[r²SCAN+rVV10] SrMnSb2 (#129): mean interband ε2 from 800 to 2500 nm = 7.4